Compound & Case & Method & Remark & Result \\
\hline
hydroxylated wurtzite ZnO(0001), with 5.6 bridging OH per nm² & surface Zn atom (bonded to 3 O, and to C of the adsorbate; 1.0 Å below the adsorbate-free surface's top heavy atom) beside reacted InMe3 (split into C2H6In (on O) and CH3 (on Zn)), coverage 0.92 per nm² & r2SCAN ΔSCF on r2SCAN+rVV10 geometries & its lab check passed, but had no case like this; the slab has an unscreened polarization field; the slab's own field lowers the top's lines by roughly 0.2 eV against the substrate's; other products may be lower & XPS chemical shift of Zn 2p3/2 from the substrate component -0.07 eV; initial-state contribution to the Zn 2p3/2 core-level shift relative to the substrate peak 0.17 eV \\
the reaction WHBr* → WH* + Br* on W(110) & - & harmonic transition-state theory on r2SCAN+rVV10//rev-vdW-DF2 & the same calculation in rev-vdW-DF2 missed its lab check on barriers & log10 of the forward rate constant in s⁻¹ at 200 °C 8.2; log10 of the forward rate constant in s⁻¹ at 300 °C 9.0; log10 of the forward rate constant in s⁻¹ at 400 °C 9.6; log10 kb (s⁻¹ per site, unit coverages) at 300 °C 11.0 \\
amorphous TiO2 surface bearing 4.1 OH groups per nm² & reaction O-H* + MoO2Cl2 → O-MoO2Cl* + HCl at a full inhibitor layer of butylphosphonic acid (bound by BuPO3H2 + OH* → PC4H10O3* + H2O; 3.4 per nm²), less one molecule per cell,, A = 1.46 nm² per cell & ωB97M-V//r2SCAN+rVV10 & not checked against measurements; a lower path may exist; an unconfirmed saddle; one patch of a glass that a learned potential made; the reference layer relaxed to a lower form & apparent barrier (transition state vs. separated reactants) 0.60 eV; activation energy Ea referenced to the adsorbed state 1.42 eV; transition-state energy difference between the inhibited and uninhibited surfaces (inhibited − uninhibited, each at its best site) 1.38 eV \\
zircon-type hafnium orthosilicate & Si-site vacancy, charge -1, spin 1/2, about C1 symmetry, nucleus: Hf with 8 O at 1.95 to 2.36 Å, 4.26 Å from the atom with the most spin & HSE06 & the isotropic part lacks core polarization & ¹⁷⁷Hf principal hyperfine coupling constant (smallest in magnitude) 5.94 MHz; principal component of A(¹⁷⁷Hf) with the second-largest magnitude 6.02 MHz; hafnium-177 hyperfine interaction tensor eigenvalue farthest from zero 7.75 MHz \\
an isolated pair of neutral Ni and Ba atoms & lowest electronic state found, relative to the separate atoms & scalar-relativistic CCSD(T) & not checked against measurements & energy relative to the separated atoms at R = 1 Å 150.2 eV; energy relative to the separated atoms at R = 1.1 Å 91.30 eV; energy relative to the separated atoms at R = 1.2 Å 56.16 eV; energy relative to the separated atoms at R = 1.3 Å 34.51 eV; energy relative to the separated atoms at R = 1.4 Å 20.82 eV; energy relative to the separated atoms at R = 1.5 Å 12.08 eV \\
HfO2:(Al,Ta) in the polar Pca2₁ phase, on 6.25% and 6.25% of cation sites respectively & (001) film, equibiaxial strain 0%, one SQS realization, cell contents Hf28Al2Ta2O64 & r2SCAN+rVV10 & not checked against measurements & a-axis length 5.233 angstrom; b-axis lattice parameter 4.979 angstrom; lattice parameter c 5.022 angstrom \\
Ce-doped polar orthorhombic Hf0.5Zr0.5O2 (Pca2₁) with Ce on 12.5% of cation sites & fully relaxed at zero stress, one Hf14Zr14Ce4O64 special quasirandom structure, uniform switching path that exchanges the polar and spacer layers & HSE06 on r2SCAN+rVV10 geometries & not checked against measurements; the band's highest image may be no saddle; may be too low, as this method's own top may lie elsewhere; another path to the same state is lower & activation barrier for ferroelectric switching 22.8 meV per formula unit \\
F-terminated β-Ga2O3(010) (11.6 F/nm²) & reaction Ga* + 3 F* + 2 Hdmae(g) → Ga vacancy + GaF(dmae)2(g) + 2 HF(g) (dmae = 2-dimethylaminoethoxide) at a top Ga atom (originally bonded to 3 F and 2 O), surface area of 1.37 nm² per cell & HSE06-D3(BJ)//r2SCAN+rVV10 & r2SCAN+rVV10 missed its lab check on which materials etch; the surface is metastable, as it has a lower form & overall reaction energy, normalized per atom removed 3.07 eV \\